First-principles data

non-crystalline InGaZnO₄, O atom (bonded to 2 Ga and 1 Zn; 3.54 Å from the defect) at interstitial H (charge +1; as a hydroxyl; nearest metals Zn at 2.2 Å, Zn at 2.4 Å, In at 2.5 Å, Ga at 2.7 Å and Ga at 2.8 Å)
functional: HSE06 on r2SCAN geometries
remark: such values missed their lab check; a learned potential made the glass; the sign means little, as η is near 1
NQCC C_Q for ¹⁷O: 3.91 MHz

gallium zinc oxide (amorphous, 1 Ga per 1 Zn), O atom (bonded to 2 Ga and 1 Zn; 2.53 Å from the defect) at an O vacancy holding one H (charge -1; as H on metal; the missing O was bonded to 2 Ga and 2 Zn; nearest metals Ga at 1.5 Å, Ga at 1.6 Å, Zn at 1.9 Å, Zn at 2.4 Å and Zn at 2.9 Å)
functional: LAK on r2SCAN geometries
remark: such values missed their lab check; a learned potential made the glass; metals trap two of the electrons, and in HSE06 such forms are almost never as stable as charge +1
NQCC C_Q for ¹⁷O: 5.25 MHz

amorphous In-Ga-Zn oxide (In:Ga:Zn = 2:2:1), O atom (bonded to 1 In and 2 Ga; 3.87 Å from the defect) at interstitial H (charge -1; as H on metal; nearest metals Ga at 1.7 Å, Zn at 1.8 Å, Zn at 2.7 Å, Ga at 3.0 Å and Ga at 3.1 Å)
functional: r2SCAN
remark: such values missed their lab check; a learned potential made the glass; usually not the lowest form at this charge
NQCC C_Q for ¹⁷O: 5.87 MHz
asymmetry parameter η of the electric field gradient tensor: 0.15

indium zinc oxide (amorphous, 1 In per 3 Zn), O atom (bonded to 1 In and 3 Zn; to 1 In and 2 Zn without the defect; 3.38 Å from the defect) at an O vacancy (charge 0; the missing O was bonded to 1 In and 3 Zn; nearest metals Zn at 1.8 Å, Zn at 1.8 Å, Zn at 1.8 Å, In at 2.2 Å and Zn at 3.1 Å)
functional: r2SCAN
remark: such values missed their lab check; a learned potential made the glass; includes a lasting rearrangement of the glass
NQCC C_Q for ¹⁷O: 1.73 MHz
asymmetry parameter η of the electric field gradient tensor: 0.31

amorphous In2O3, O atom (bonded to 4 In; 3.62 Å from the defect) at interstitial H (charge +1; as a hydroxyl; nearest metals In at 2.5 Å, In at 2.6 Å, In at 2.9 Å, In at 3.1 Å and In at 3.3 Å)
functional: LAK on r2SCAN geometries
remark: such values missed their lab check; a learned potential made the glass; the structure isn't a minimum in HSE06
NQCC C_Q for ¹⁷O: -1.69 MHz

gallium zinc oxide (amorphous, 5 Ga per 1 Zn), O atom (bonded to 3 Ga; 2.80 Å from the defect) at an O vacancy (charge 0; the missing O was bonded to 2 Ga and 2 Zn; nearest metals Zn at 1.6 Å, Ga at 1.6 Å, Zn at 2.2 Å, Ga at 2.3 Å and Ga at 3.2 Å)
functional: HSE06 on r2SCAN geometries
remark: such values missed their lab check; a learned potential made the glass
NQCC C_Q for ¹⁷O: 6.32 MHz

a-In–Ga–Zn–O with cation ratio In:Ga:Zn = 3:1:1, O atom (bonded to 2 In and 1 Ga; to 3 In and 1 Ga without the defect; 2.54 Å from the defect) at interstitial H (charge +1; as a hydroxyl; nearest metals Zn at 2.5 Å, In at 2.7 Å, Zn at 2.7 Å, In at 2.8 Å and Zn at 2.8 Å)
functional: HSE06 on r2SCAN geometries
remark: such values missed their lab check; a learned potential made the glass
NQCC C_Q for ¹⁷O: 4.39 MHz

a-In–Ga–Zn–O with cation ratio In:Ga:Zn = 2:1:1, O atom (neighbours Zn at 1.89 Å (which has 5 O), Zn at 2.06 Å (5 O), In at 2.14 Å (5 O), In at 2.47 Å (5 O); 2.85 Å from the defect) at interstitial H (charge -1; as H on metal; nearest metals In at 1.8 Å, In at 1.9 Å, Ga at 2.8 Å, In at 3.4 Å and Ga at 3.5 Å)
functional: LAK on r2SCAN geometries
remark: such values missed their lab check; a learned potential made the glass; usually not the lowest form at this charge
NQCC C_Q for ¹⁷O: 2.08 MHz
asymmetry parameter η of the electric field gradient tensor: 0.32

indium gallium oxide (amorphous, 3 In per 1 Ga), O atom (neighbours Ga at 1.82 Å (which has 4 O), In at 2.10 Å (6 O), In at 2.21 Å (6 O); 2.4 Å from the defect) at interstitial H (charge -1; as H on metal; nearest metals In at 1.8 Å, In at 2.0 Å, Ga at 2.4 Å, In at 2.9 Å and In at 3.5 Å)
functional: r2SCAN
remark: such values missed their lab check; a learned potential made the glass; usually not the lowest form at this charge; includes a lasting rearrangement of the glass
NQCC C_Q for ¹⁷O: 5.44 MHz
asymmetry parameter η of the electric field gradient tensor: 0.51

gallium zinc oxide (amorphous, 1 Ga per 5 Zn), O atom (bonded to 1 Ga and 2 Zn; 3.91 Å from the defect) at interstitial H (charge -1; as a hydroxyl; nearest metals Zn at 2.3 Å, Zn at 2.4 Å, Ga at 2.5 Å, Zn at 2.5 Å and Zn at 2.6 Å)
functional: LAK on r2SCAN geometries
remark: such values missed their lab check; a learned potential made the glass; it may ionize in a larger cell; metals trap two of the electrons, and in HSE06 such forms are almost never as stable as charge +1; includes a lasting rearrangement of the glass
NQCC C_Q for ¹⁷O: 4.62 MHz

amorphous In-Ga-Zn oxide (In:Ga:Zn = 2:1:2), O atom (bonded to 3 Zn at 1.90 to 1.95 Å), defect-free, quenched sample 3
functional: r2SCAN with semicore states
remark: such values missed their lab check; a learned potential made the glass; the sign means little, as η is near 1
NQCC C_Q for ¹⁷O: 3.64 MHz

amorphous In-Ga-Zn oxide (In:Ga:Zn = 1:2:1), O atom (bonded to 2 In and 2 Zn; 3.17 Å from the defect) at an O vacancy (charge 0; the missing O was bonded to 1 In, 2 Ga and 1 Zn; nearest metals Ga at 1.6 Å, In at 1.6 Å, Zn at 1.9 Å, Ga at 3.2 Å and Ga at 3.2 Å)
functional: HSE06 on r2SCAN geometries
remark: such values missed their lab check; a learned potential made the glass; includes a lasting rearrangement of the glass
NQCC C_Q for ¹⁷O: -2.66 MHz

amorphous In-Ga-Zn oxide (In:Ga:Zn = 4:1:1), O atom (bonded to 3 In and 1 Ga; 3.18 Å from the defect) at interstitial H (charge -1; as H on metal; nearest metals In at 1.9 Å, In at 2.1 Å, In at 2.9 Å, In at 3.0 Å and Zn at 3.4 Å)
functional: r2SCAN
remark: such values missed their lab check; a learned potential made the glass; usually not the lowest form at this charge
NQCC C_Q for ¹⁷O: 1.62 MHz
asymmetry parameter η of the electric field gradient tensor: 0.69

amorphous In-Ga-Zn oxide (In:Ga:Zn = 10:1:1), O atom (bonded to 2 In and 1 Zn; 3.11 Å from the defect) at interstitial H (charge +1; as a hydroxyl; nearest metals In at 2.5 Å, In at 2.7 Å, Zn at 2.7 Å, In at 2.9 Å and In at 3.1 Å)
functional: r2SCAN
remark: such values missed their lab check; a learned potential made the glass
NQCC C_Q for ¹⁷O: 4.93 MHz
asymmetry parameter η of the electric field gradient tensor: 0.26

indium zinc oxide (amorphous, 1 In per 2 Zn), O atom (bonded to 1 In and 2 Zn; to 2 In and 2 Zn without the defect; 3.87 Å from the defect) at interstitial H (charge +1; as a hydroxyl; nearest metals Zn at 2.4 Å, Zn at 2.6 Å, Zn at 2.6 Å, In at 2.7 Å and In at 2.8 Å)
functional: r2SCAN
remark: such values missed their lab check; a learned potential made the glass
NQCC C_Q for ¹⁷O: 2.21 MHz
asymmetry parameter η of the electric field gradient tensor: 0.20

a-In–Ga–Zn–O with cation ratio In:Ga:Zn = 1:3:2, O atom (of a hydroxyl; neighbours Ga at 1.86 Å (which has 4 O), Ga at 1.87 Å (4 O); H at 1.046 Å; 1.05 Å from the defect) at interstitial H (charge -1; as a hydroxyl; nearest metals Ga at 2.4 Å, Ga at 2.4 Å, In at 2.6 Å, In at 2.6 Å and Ga at 3.0 Å)
functional: HSE06 on r2SCAN geometries
remark: such values missed their lab check; a learned potential made the glass; it may ionize in a larger cell; metals trap two of the electrons, and in HSE06 such forms are almost never as stable as charge +1
NQCC C_Q for ¹⁷O: 5.64 MHz
asymmetry parameter η of the electric field gradient tensor: 0.05